Calculations on ordered W₀.₅Mo₀.₅S₂ [P6̄m2, #187] (at 1.5 GPa) with PBE+D3(BJ) (remark: without LO-TO splitting) yield an ω_max(Γ) of 471 1/cm.

Calculations on HfNbCN [P3m1, #156] with PBEsol yield a cell volume per atom of 11.5 Å^3/atom.

With PBEsol, we obtain for orthorhombic perovskite barium metatitanate a calculated min. direct gap of 2.501 eV. When BaTiO3 (tetragonal, P4mm) is measured, the smallest direct gap is 3.13 eV (single crystal, 298 K, from k^2 extrapolation, optical absorption edge).

With LDA, we obtain for GaBP₂ [R3m, #160] (with the lattice vectors of AlBP₂) a Voigt–Reuss–Hill shear modulus of 82.27 GPa, a Young's modulus E in the Hill approximation of 197.9 GPa, an elastic modulus C11 of 216.2 GPa, an elastic modulus C12 of 51.12 GPa and an elastic modulus C13 of 47.21 GPa.

With rev-vdW-DF2, we obtain for PbGeO₂ [P4/nmm, #129] a density of 7.346 g/cm³, a nearest-neighbor distance averaged over all atoms of 2.178 Å, a lattice parameter a of 3.804 Å, a unit-cell parameter c of 9.744 Å and an average distance from the Pb site to its 4 nearest neighbors of 2.295 Å.

Calculations on Si₂GeN₄ [P1, #1] (uniaxial [010] strain of +1%, laterally clamped) with PBEsol yield a static dielectric constant κ of 8.8.

Calculations on VMn₂Si [Fm3̄m, #225] with MACE-MPA-0 (machine-learned potential) yield a longitudinal wave velocity of the polycrystalline aggregate of 7.368 km/s, a shear sound speed (polycrystalline) of 3.915 km/s and a θD from elastic constants of 577.4 K.

With PET-OMat-S+D3(BJ) (machine-learned potential), we obtain for BiSbSeTe₂ [R3m, #160] a Voigt–Reuss–Hill shear modulus of 22.18 GPa, a Young's modulus E in the Hill approximation of 57.01 GPa, an elastic modulus C11 of 82.59 GPa, an elastic modulus C12 of 26.34 GPa, an elastic modulus C13 of 33.38 GPa and an elastic modulus C33 of 53.17 GPa.

With vdW-DF, we obtain for WTi₃S₃Se₅ [Pm, #6] (with the lattice vectors of WMo₃S₃Se₅) a DOS within ~0.4 eV of EF of 0.454 states/eV per atom.

Calculations on ordered W₀.₅Mo₀.₅O₃ [P2₁/m, #11] (-1.5% biaxial (001) strain at constant perpendicular cell length) with PBEsol yield a total energy per atom referenced to zero strain of 7.536 meV per atom and a direction-averaged in-plane stress σip (positive for tension) of -5.554 GPa.

Calculations on ScBSb₂ [Cm, #8] with MACE-MPA-0 (machine-learned potential) yield an E_form of -0.19 eV per atom.

Calculations on Ag₂CuSn [Pmn2₁, #31] (ε_biax = -1.5% in the (001) plane) with r²SCAN yield a cell volume per atom of 17.1 Å^3/atom.

With r²SCAN, we obtain for ordered Ba₀.₅Ca₀.₅NbO₃ [P4/mmm, #123] (ε_biax = -3% in the (001) plane) a DOS within ~0.2 eV of EF of 0.239 states/eV per atom.

Calculations on Na3As-type trisodium antimonide (at 1 GPa) with r²SCAN yield a volumetric change of -4.392 %.

With PBE, we obtain for Co₃RhAl₄ [Im3̄m, #229] a DOS within ~0.2 eV of EF of 0.403 states/eV per atom, a Voigt–Reuss–Hill shear modulus of 106.9 GPa, a Young's modulus E in the Hill approximation of 268.5 GPa, an elastic modulus C11 of 288.4 GPa, an elastic modulus C12 of 130.0 GPa and an elastic modulus C44 of 130.7 GPa.

Calculations on Sc₄YInN₆ [Pm, #6] with LDA (remark: doubtful: it includes the strain energy of another functional's geometry) yield an E_form of -1.84 eV per atom.

Calculations on TiAu₂ [I4/mmm, #139] (ε_biax = +0.8% in the (001) plane) with r²SCAN yield a DOS within ~0.2 eV of EF of 0.470 states/eV per atom, an average electron speed at the Fermi level of 3.153 10⁵ m/s, a DOS spin polarization near EF of 44.81 %, a maximum spin magnetic moment on a single atom of 0.424 μ_B, a total energy per atom referenced to zero strain of 1.456 meV per atom and a direction-averaged in-plane stress σip (positive for tension) of 1.888 GPa.

With LAK, we obtain for HgS (mercury(II) sulfide) [P6₃mc, #186] (shear strain of +1.12% between the [112̄0] and [11̄00] directions) a calculated electronic band gap of 0.00 eV. Measurements on unstrained HgS (α (cinnabar, hexagonal), P3121) find a band gap of 2.0 eV.

Calculations on ordered Sr₀.₅Ca₀.₅RuO₃ [I4̄2m, #121] (ε_biax = -0.5% in the (001) plane) with PBE yield a cell volume per atom of 12.0 Å^3/atom.

With PET-OMat-S (machine-learned potential), we obtain for Ba₂SnTiO₆ [P4/mmm, #123] (uniaxial [100] strain of +1%, laterally clamped) a total energy per atom referenced to zero strain of 1.082 meV per atom and a uniaxial normal stress (compression negative) of 2.445 GPa.

Calculations on SnBr₄ (tetrabromostannane) [P2₁/c, #14] (shear strain of +2.25% between the [010] and [001] directions) with rev-vdW-DF2 (remark: doubtful) yield a hole conductivity effective mass (directional harmonic mean) of 1.225 m0.

Calculations on tetragonal zirconium(IV) oxide (ε_biax = -2.4% in the (110) plane) with rigid-ion Morse (force field) (remark: doubtful) yield a total energy per atom referenced to zero strain of 31.28 meV per atom and a direction-averaged in-plane stress σip (positive for tension) of -19.76 GPa.

Calculations on Si₂P₂O [I4/mmm, #139] with PBE yield a cell volume per atom of 19.4 Å^3/atom.

Calculations on NiAl₂B₆ [C2/m, #12] with PW91 yield a DOS within ~0.2 eV of EF of 0.220 states/eV per atom.

Calculations on Ba₂LaCu₂VO₈ [P4/mmm, #123] with r²SCAN yield an E_form of -2.51 eV per atom.

Calculations on In4AuSb5 [R3m] with PBE yield a density of 6.001 g/cm³, a nearest-neighbor distance averaged over all atoms of 2.819 Å, a lattice parameter a of 4.637 Å, a unit-cell parameter c of 56.40 Å and an average distance from the Au site to its 4 nearest neighbors of 2.738 Å.

Calculations on Ta₃CN₂ [Ima2, #46] with PBEsol yield a density of 14.05 g/cm³, a nearest-neighbor distance averaged over all atoms of 2.084 Å, a lattice parameter a of 5.826 Å, a b lattice parameter of 9.003 Å and a unit-cell parameter c of 5.255 Å.

Calculations on Ti₂ZrO₆ [Immm, #71] (with the lattice vectors of Hf₂ZrO₆) with r²SCAN (remark: doubtful) yield a hole conductivity effective mass (directional harmonic mean) of 0.637 m0.

With PBEsol, we obtain for HfWV₂O₈ [Pmmm, #47] a DOS within ~0.4 eV of EF of 0.486 states/eV per atom and a DOS spin polarization near EF of 78.26 %.

With r²SCAN+D4, we obtain for La2Cl3I3 [Amm2] (remark: doubtful) a hole conductivity effective mass (directional harmonic mean) of 0.830 m0.

With PBE, we obtain for Pb₆SSe₂Te₃ [C2/m, #12] an E_form of -0.48 eV per atom.

Calculations on ordered Mo₀.₅W₀.₅SeTe [P6̄m2, #187] with PBE yield an electron effective mass of 0.71 m0.